Calculated properties

When a Cd–Ge defect pair (Cd_Ga–Ge_Ga) in GaN (charge +1, spin 1/2, about C1 symmetry, nucleus: Ga with 4 N at 1.93 to 1.95 Å, 1.95 Å from the atom with the most spin, the higher in isotropic coupling's size of 2 such) is calculated with r2SCAN on HSE06 geometries, the e²qQ/h for ⁶⁹Ga is 10.8 MHz and the spin density integrated over the atom's Voronoi cell is -0.005 electrons.